| Crystal | Symmetry | Case | Method | Result |
|---|---|---|---|---|
| HfNb2 | Cmmm | - | LDA | DOS within ~0.2 eV of EF 1.384 states/eV per atom |
| PdSi2 | Fm-3m | - | PBEsol | DOS within ~0.2 eV of EF 0.304 states/eV per atom; mean magnitude of the group velocity on the Fermi surface 7.797 10⁵ m/s; single-crystal elastic constant C11 138.5 GPa; single-crystal elastic constant C12 140.9 GPa; single-crystal elastic constant C44 23.35 GPa |
| 1T-VSe₂ | - | +1.6% biaxial strain in the (0001) plane | SCAN | DOS within ~0.2 eV of EF 0.542 states/eV per atom; mean magnitude of the group velocity on the Fermi surface 1.891 10⁵ m/s; degree of spin polarisation around EF 83.74 %; maximum local spin moment 1.381 μB |
| tetragonal TaRhNiCu | I-4m2 | - | r2SCAN+rVV10 | DOS within ~0.2 eV of EF 0.434 states/eV per atom; mean magnitude of the group velocity on the Fermi surface 4.912 10⁵ m/s |
| tetragonal Nb₄W | I4/m | +1.5% biaxial strain in the (001) plane | PBEsol | DOS within ~0.2 eV of EF 1.123 states/eV per atom; strain energy per atom 5.332 meV per atom; direction-averaged in-plane stress σip (positive for tension) 3.221 GPa |
| RhAsO4 | Cmmm | - | r2SCAN | DOS within ~0.2 eV of EF 0.093 states/eV per atom |
| cubic MgTiCuZn | F-43m | at 10 GPa | HSE06 | DOS within ~0.2 eV of EF 0.392 states/eV per atom; mean magnitude of the group velocity on the Fermi surface 5.741 10⁵ m/s |
| tetragonal Ca₄Zn | I4/m | on the lattice of Sr4Zn | LDA | DOS within ~0.2 eV of EF 1.103 states/eV per atom |
| Cu2ZnGeSe3Te | Cm | on the lattice of Cu2CdGeSe3Te | PBEsol | DOS within ~0.2 eV of EF 0.097 states/eV per atom |
| tetragonal LaRuIrP₂ | I-4m2 | - | HSE06 | DOS within ~0.2 eV of EF 0.259 states/eV per atom; G_Hill 61.71 GPa; E_VRH 161.3 GPa; single-crystal elastic constant C11 322.0 GPa; single-crystal elastic constant C12 120.3 GPa; single-crystal elastic constant C13 78.74 GPa |
| Ti3ZrC4 | P-6m2 | on the lattice of Hf3ZrC4 | rVV10 | DOS within ~0.2 eV of EF 0.237 states/eV per atom |
| monoclinic NbRh | P2/m | - | PBEsol | DOS within ~0.2 eV of EF 0.994 states/eV per atom |
| L12 NbRu₃ | - | -2.4% biaxial strain in the (111) plane, other dimensions held | r2SCAN+rVV10 | DOS within ~0.2 eV of EF 0.968 states/eV per atom; mean magnitude of the group velocity on the Fermi surface 5.413 10⁵ m/s; strain energy per atom 40.57 meV per atom; direction-averaged in-plane stress σip (positive for tension) -19.83 GPa |
| orthorhombic Ru₂PtAl₃ | Cmmm | at 4.5 GPa | r2SCAN | DOS within ~0.2 eV of EF 0.214 states/eV per atom |
| rhombohedral NiPd | R-3m | - | PBEsol | DOS within ~0.2 eV of EF 1.573 states/eV per atom; mean magnitude of the group velocity on the Fermi surface 2.647 10⁵ m/s; degree of spin polarisation around EF -67.56 %; maximum local spin moment 0.807 μB |
| TaIr2 | Cmcm | - | vdW-DF-C09 | DOS within ~0.2 eV of EF 0.697 states/eV per atom |
| rhombohedral Ba₂IrCu | R3m | - | HSE06 | DOS within ~0.2 eV of EF 0.361 states/eV per atom |
| Sc2MnNi2Sn | P-3m1 | - | LDA | DOS within ~0.2 eV of EF 1.135 states/eV per atom; degree of spin polarisation around EF -50.56 %; maximum local spin moment 3.066 μB |
| Hf2Al | P-62m | on the lattice of Ti2Al | r2SCAN | DOS within ~0.2 eV of EF 0.611 states/eV per atom |
| tetragonal Ag₂ZnPbTe₄ | I-4 | - | GAM | DOS within ~0.2 eV of EF 0.208 states/eV per atom |
| orthorhombic Ga₅PBi₃Sb | Imm2 | - | optPBE-vdW | DOS within ~0.2 eV of EF 0.119 states/eV per atom |
| NiAl | P63/mmc | - | BEEF-vdW | DOS within ~0.2 eV of EF 0.374 states/eV per atom; mean magnitude of the group velocity on the Fermi surface 7.097 10⁵ m/s |
| Mg2Y3Zn | P-3m1 | - | PBEsol | DOS within ~0.2 eV of EF 1.172 states/eV per atom; G_Hill 25.28 GPa; E_VRH 64.68 GPa; single-crystal elastic constant C11 94.28 GPa; single-crystal elastic constant C12 32.49 GPa; single-crystal elastic constant C13 20.41 GPa |
| hexagonal ordered CaCuP₀.₅As₀.₅ | P-6m2 | - | LDA | DOS within ~0.2 eV of EF 0.167 states/eV per atom |
| monoclinic NiCuAg₃ | Cm | at 16 GPa | PBEsol | DOS within ~0.2 eV of EF 0.392 states/eV per atom |
| tetragonal ZnZr₃N₄ | I4/mmm | - | PBEsol+SOC | DOS within ~0.2 eV of EF 0.238 states/eV per atom |
| Ba2AgMg | Amm2 | - | MS-PBEl | DOS within ~0.2 eV of EF 0.789 states/eV per atom; mean magnitude of the group velocity on the Fermi surface 3.466 10⁵ m/s |
| WRh7 | Fm-3m | - | r2SCAN | DOS within ~0.2 eV of EF 0.885 states/eV per atom |
| tetragonal Y₂PdAg | P4/mmm | - | WC+SOC | DOS within ~0.2 eV of EF 0.777 states/eV per atom |
| hexagonal Ti₅Zr | P-62m | on the lattice of Ti5Ta | HSE06 | DOS within ~0.2 eV of EF 0.608 states/eV per atom |
| orthorhombic ZrInSn | Cmcm | - | PBEsol | DOS within ~0.2 eV of EF 0.502 states/eV per atom; G_Hill 55.74 GPa; E_VRH 139.6 GPa; Poisson's ratio from the Hill-averaged bulk and shear moduli 0.252; vL (polycrystal) 4.545 km s⁻¹; shear sound speed (polycrystalline) 2.616 km s⁻¹ |
| rhombohedral In₃Te₄ | R-3m | +1% biaxial strain in the (0001) plane | SCAN+rVV10 | DOS within ~0.2 eV of EF 0.214 states/eV per atom; strain energy per atom 1.383 meV per atom; direction-averaged in-plane stress σip (positive for tension) 0.827 GPa |